Zr₃Ge₂ (space group P4/mbm) by HSE06, intrinsic part, bands filled at 300 K -> spin Hall conductivity in HSE06 -216 ħ/e S/cm, spin Hall conductivity in HSE06 with the spin along its own flow 12 ħ/e S/cm